## gas-phase reaction Pd(dmae)2 → Pd(dmae) + dmae, dmae: 2-dimethylaminoethoxo
r²SCAN-D4//PBE0-D3(BJ) results
remark: not checked against measurements
enthalpy of bond dissociation at 298 K: 390.4 kJ/mol

## gas-phase reaction InMe2Cl → InMe2 + Cl
ωB97M(2)//PBE0-D3(BJ) results
remark: not checked against measurements
enthalpy of bond dissociation at 298 K: 422.6 kJ/mol

## gas-phase reaction LaCp2(OH) → LaCp2 + OH
ωB97M-V//PBE0-D3(BJ) results
remark: not checked against measurements
enthalpy of bond dissociation at 298 K: 529.0 kJ/mol
ΔG_rxn at 298 K and 1 bar: 494 kJ/mol
ΔG_rxn at 500 K and 1 bar: 469 kJ/mol
ΔG_rxn at 700 K and 1 bar: 444 kJ/mol

## gas-phase reaction SnCl(OH)3 → SnCl(OH)2 + OH
ωB97M(2)//PBE0-D3(BJ) results
remark: not checked against measurements
enthalpy of bond dissociation at 298 K: 371.0 kJ/mol

## gas-phase reaction BH2Me → BH2 + Me
CCSD(T)//PBE0-D3(BJ) results
remark: not checked against measurements
enthalpy of bond dissociation at 298 K: 435.4 kJ/mol

## gas-phase reaction Ta(OH)5 → Ta(OH)4 + OH
PBE0-D3(BJ) results
remark: not checked against measurements
enthalpy of bond dissociation at 298 K: 456.5 kJ/mol
entropy change of the reaction at 298 K and 1 bar: 164 J/(mol K)

## gas-phase reaction PMe2(NHtBu) → PMe2 + NHtBu
PBE0-D3(BJ) results
remark: not checked against measurements
enthalpy of bond dissociation at 298 K: 304.4 kJ/mol
entropy change of the reaction at 298 K and 1 bar: 193 J/(mol K)

## gas-phase reaction SnMe2(OH)2 → SnMe2(OH) + OH
r²SCAN-D4//PBE0-D3(BJ) results
remark: not checked against measurements
enthalpy of bond dissociation at 298 K: 380.8 kJ/mol

## gas-phase reaction Cu(hfac)2(SMe2) → Cu(hfac)2 + Me2S, hfac: hexafluoroacetylacetonato
ωB97M(2)//PBE0-D3(BJ) results
remark: this method missed its lab check
enthalpy of bond dissociation at 298 K: 55.1 kJ/mol

## gas-phase reaction NBr → N + Br
r²SCAN-D4//PBE0-D3(BJ) results
remark: not checked against measurements
enthalpy of bond dissociation at 298 K: 235.5 kJ/mol

## gas-phase reaction PtF2 → PtF + F
CCSD(T)//PBE0-D3(BJ) results
remark: not checked against measurements; spin-orbit coupling is treated only roughly
enthalpy of bond dissociation at 298 K: 432.8 kJ/mol

## gas-phase reaction Cu(nacnac)(py) → Cu(nacnac) + pyridine, nacnac: N,N'-dimethyl-2,4-pentanediiminato, py: pyridine
ωB97M(2)//PBE0-D3(BJ) results
remark: this method missed its lab check
enthalpy of bond dissociation at 298 K: 100.7 kJ/mol

## gas-phase reaction Ti(OMe)3(SMe) → Ti(OMe)3 + SMe
CCSD(T)//PBE0-D3(BJ) results
remark: not checked against measurements
enthalpy of bond dissociation at 298 K: 284.1 kJ/mol

## the gas-phase reaction Ca(triaz)2 → Ca(triaz) + triaz, triaz: 1,3-diisopropyltriazenido
ωB97M-V//PBE0-D3(BJ) results
remark: not checked against measurements
enthalpy of bond dissociation at 298 K: 432.5 kJ/mol
ΔG_rxn at 298 K and 1 bar: 373 kJ/mol
ΔG_rxn at 500 K and 1 bar: 330 kJ/mol
ΔG_rxn at 700 K and 1 bar: 286 kJ/mol

## the gas-phase reaction Zn(iBu)Cl → ZnCl + iBu
ωB97M(2)//PBE0-D3(BJ) results
remark: the same calculation in ωB97M-V missed its lab check
enthalpy of bond dissociation at 298 K: 307.3 kJ/mol

## the gas-phase reaction BiH2(OSiMe3) → BiH2 + OSiMe3
ωB97M(2)//PBE0-D3(BJ) results
remark: not checked against measurements
enthalpy of bond dissociation at 298 K: 302.2 kJ/mol

## the gas-phase reaction TiI(OMe)3 → TiI(OMe)2 + OMe
ωB97M-V//PBE0-D3(BJ) in PySCF results
remark: not checked against measurements; unsure, as CCSD(T) disagrees
enthalpy of bond dissociation at 298 K: 363.5 kJ/mol

## gas-phase reaction YMe3 → YMe2 + Me
PBE0-D3(BJ) results
remark: not checked against measurements
enthalpy of bond dissociation at 298 K: 261.7 kJ/mol
entropy change of the reaction at 298 K and 1 bar: 138 J/(mol K)

## gas-phase reaction WCl5(SH) → WCl5 + SH
ωB97M(2)//PBE0-D3(BJ) results
remark: not checked against measurements; spin-orbit coupling is treated only roughly
enthalpy of bond dissociation at 298 K: 144.5 kJ/mol

## gas-phase reaction Rh(hfac)(chd) → Rh(chd) + hfac, chd: 1,3-cyclohexadiene, hfac: hexafluoroacetylacetonato
ωB97M(2)//PBE0-D3(BJ) results
remark: not checked against measurements; a structure keeps a stray imaginary mode
enthalpy of bond dissociation at 298 K: 508.1 kJ/mol

## the gas-phase reaction SnCl4(PH3) → SnCl4 + PH3
ωB97M-V//PBE0-D3(BJ) results
remark: not checked against measurements
enthalpy of bond dissociation at 298 K: 7.6 kJ/mol
ΔG_rxn at 298 K and 1 bar: -31 kJ/mol
ΔG_rxn at 500 K and 1 bar: -58 kJ/mol
ΔG_rxn at 700 K and 1 bar: -85 kJ/mol

## gas-phase reaction InH2(NEt2) → InH(NEt2) + H
CCSD(T)//PBE0-D3(BJ) results
remark: not checked against measurements
enthalpy of bond dissociation at 298 K: 301.5 kJ/mol

## gas-phase reaction SbH2(NCO) → SbH2 + NCO
PBE0-D3(BJ) results
remark: not checked against measurements
enthalpy of bond dissociation at 298 K: 309.0 kJ/mol
entropy change of the reaction at 298 K and 1 bar: 147 J/(mol K)

## gas-phase reaction Hf(NCO)(NMe2)3 → Hf(NMe2)3 + NCO
CCSD(T)//PBE0-D3(BJ) results
remark: not checked against measurements
enthalpy of bond dissociation at 298 K: 551.7 kJ/mol

## gas-phase reaction GaMe2Et → GaMeEt + Me
ωB97M-V//PBE0-D3(BJ) results
remark: not checked against measurements
enthalpy of bond dissociation at 298 K: 316.7 kJ/mol
ΔG_rxn at 298 K and 1 bar: 272 kJ/mol
ΔG_rxn at 500 K and 1 bar: 240 kJ/mol
ΔG_rxn at 700 K and 1 bar: 208 kJ/mol

## gas-phase reaction W(OiPr)5 → W(OiPr)4 + OiPr
PBE0-D3(BJ) results
remark: not checked against measurements
enthalpy of bond dissociation at 298 K: 321.1 kJ/mol
entropy change of the reaction at 298 K and 1 bar: 188 J/(mol K)

## gas-phase reaction Ag(acac) → Ag + acac, acac: acetylacetonato
ωB97M-V//PBE0-D3(BJ) results
remark: not checked against measurements
enthalpy of bond dissociation at 298 K: 245.4 kJ/mol
ΔG_rxn at 298 K and 1 bar: 204 kJ/mol
ΔG_rxn at 500 K and 1 bar: 174 kJ/mol
ΔG_rxn at 700 K and 1 bar: 145 kJ/mol

## gas-phase reaction YCl3(NCMe) → YCl3 + MeCN, NCMe: acetonitrile
ωB97M(2)//PBE0-D3(BJ) results
remark: not checked against measurements
enthalpy of bond dissociation at 298 K: 129.4 kJ/mol

## gas-phase reaction Ga(NH2)3 → Ga(NH2)2 + NH2
r²SCAN-D4//PBE0-D3(BJ) results
remark: not checked against measurements
enthalpy of bond dissociation at 298 K: 349.3 kJ/mol

## gas-phase reaction GaMe3(NCMe) → GaMe3 + MeCN, NCMe: acetonitrile
ωB97M(2)//PBE0-D3(BJ) results
remark: this method missed its lab check
enthalpy of bond dissociation at 298 K: 43.0 kJ/mol

## gas-phase reaction Ge(vinyl)4 → Ge(vinyl)3 + vinyl
PBE0-D3(BJ) results
remark: not checked against measurements
enthalpy of bond dissociation at 298 K: 339.9 kJ/mol
entropy change of the reaction at 298 K and 1 bar: 181 J/(mol K)

## gas-phase reaction HfI3 → HfI2 + I
ωB97M-V//PBE0-D3(BJ) results
remark: not checked against measurements; spin-contaminated
enthalpy of bond dissociation at 298 K: 329.8 kJ/mol
ΔG_rxn at 298 K and 1 bar: 296 kJ/mol
ΔG_rxn at 500 K and 1 bar: 272 kJ/mol
ΔG_rxn at 700 K and 1 bar: 248 kJ/mol